Simulation summary

compound  space group  system  functional  remark  result
Ba₂Ag₆In(10-11) surface  #164  8.2 Å thick film  HSE06 hybrid DFT  -  computed bandgap energy 0.0 eV
CrNi₂(001) surface  #139  21.3 Å thick film  HSE06 hybrid DFT  doubtful: it includes the strain energy of another functional's geometry  surface energy σ 2.2 J/m2
Sr₃As₂ (strontium arsenide)  #71  (010)-oriented surface, 8.9 Å thick film  TM  -  computed minimum direct band gap 0.193 eV
Ga₃AlIn₂Sb₃As₃  #1  -  DFT (PBEsol)  -  GaInSbAs–GaAlSbAs mixing energy (Pmm2 endmembers as reference) 1.070 meV/atom
AgCoCl₃  #36  -  HISS  not the ground state  computed bandgap energy 4.4 eV
FrKI₂(10-10) surface  #166  9.0 Å thick film  HISS+SOC  -  computed bandgap energy 3.5 eV
MoCuAl₄  #139  point defect Vac_{Mo}⁰, 24-site supercell  DFT-LDA  -  N(E) within ~0.4 eV of E_F 0.350 states/eV per atom
CaAg₂S₂  #164  point defect Hg_{Ag}, sublattice concentration 1/18  HSE06 hybrid DFT  -  computed widest gap in the density of states around E_F 0.832 eV; computed occupied-unoccupied gap 0.316 eV; total magnetic moment per cell 1 μ_B; largest atomic spin magnetic moment 0.227 μ_B
Li₂MgBr₄  #65  point defect Zn_{Mg}, sublattice concentration 1/8  HSE06 hybrid DFT  -  computed widest gap in the density of states around E_F 5.334 eV; computed occupied-unoccupied gap 5.334 eV
IrCu₂Al₃  #123  point defect Vac_{Cu}⁰, 24-site supercell  TASK  -  N(E) within ~0.4 eV of E_F 0.268 states/eV per atom
TiWN  #109  point defect S_{N}, sublattice concentration 1/10  OFR2  -  N(E) within ~0.4 eV of E_F 0.540 states/eV per atom
AuAsS₄  #2  point defect Au_{S}⁰ (site 3 of 4), 36-atom cell, chemical potentials of the pure elements  r2SCAN+rVV10  -  formation energy 1.3 eV
LaYAgZn  P4mm  -  HSE06 hybrid DFT  -  computed bandgap energy 0.0 eV
Y3C  Immm  Zr substituting for Y (site 1 of 2), 1 in 27  r2SCAN meta-GGA  -  unit-cell edge length a 3.611 Å; lattice constant b 4.968 Å; length of lattice vector c 11.41 Å; average distance from the impurity site to the 2 nearest atoms 2.294 Å; relative change in volume per atom -1.068 %
BaAgGa₃(100) surface  #107  6.7 Å thick film  HSE06 hybrid DFT  doubtful  N(E) within ~0.2 eV of E_F 0.575 states/eV per atom
Fr₂VOF₅(100) surface  #107  12.7 Å thick film  HISS+SOC  -  ionization potential 9.5 eV
Ti₂In₃(110) surface  #83  9.5 Å thick film  mBEEF  -  N(E) within ~0.2 eV of E_F 0.925 states/eV per atom
BaCoGe  P4/nmm  -  DFT (PBEsol)  -  volume 26 Å3/atom
Ca₃InN₃(001) surface  #63  10.0 Å thick film  vdW-DF-C09  doubtful: it includes the strain energy of another functional's geometry  surface energy σ 0.9 J/m2
Ni₉Si₂Sb  #123  -  DFT (PBEsol)  -  N(E) within ~0.4 eV of E_F 0.584 states/eV per atom
anti-ReO3-type sodium nitride  -  -  vdW-DF3-opt2  -  N(E) within ~0.4 eV of E_F 0.678 states/eV per atom
RbAlSbH(11-20) surface  #160  4.4 Å thick film  sX-LDA  -  electron affinity 2.1 eV
MgCuAs(10-10) surface  #186  17.7 Å thick film  vdW-DF  doubtful  work function φ 4.5 eV
CaZn₂GaSi  #119  point defect Pb_{Ga}, sublattice concentration 1/5  AM05  doubtful: it includes the strain energy of another functional's geometry  energy of substitution 1.3 eV
SnSbAs₂  #160  -  rVV10  -  N(E) within ~0.4 eV of E_F 0.475 states/eV per atom; C11 72.62 GPa; C12 32.23 GPa; C13 18.70 GPa; C33 35.95 GPa; C44 -8.86 GPa
Sn₄PtS₁₀  #164  point defect Vac_{Sn}⁰ (site 1 of 2), 45-site supercell  r2SCAN+D3(BJ)  doubtful: the moment doesn't fit the electron count, so bands are partly filled on this k-mesh  total magnetic moment per cell 0.875 μ_B; largest atomic spin magnetic moment 0.263 μ_B
Hf2AlB6  -  (10-10) film, about 9 Å thick ({11-20} on the underlying hexagonal axes), with Nb for the outermost Hf  DFT (PBEsol)  -  N(E) within ~0.2 eV of E_F 0.324 states/eV per atom
Mg₃Y₃AuCu₂  #157  point defect Au_{Cu}⁰, 27-atom cell, chemical potentials of the pure elements  r2SCAN meta-GGA  -  formation energy -1.7 eV
CoPtCu₅  #8  -  DFT-LDA  -  N(E) within ~0.4 eV of E_F 0.559 states/eV per atom; spin polarisation in the vicinity of the Fermi level -37.42 %; largest atomic spin magnetic moment 1.438 μ_B
Al₄N₃P  #156  point defect P_{Al}⁰ (site 4 of 4), 32-site supercell  r2SCAN meta-GGA  -  N(E) within ~0.4 eV of E_F 0.012 states/eV per atom
Ti10CuSb5  C2  neutral Sb vacancy (next to 10 Ti), 32-atom cell, from the pure elements  DFT (PBEsol)  -  formation energy 4.1 eV
FePd₂Ni₆  #12  -  vdW-DF-cx  -  N(E) within ~0.2 eV of E_F 1.178 states/eV per atom; spin polarisation in the vicinity of the Fermi level -71.43 %; largest atomic spin magnetic moment 2.877 μ_B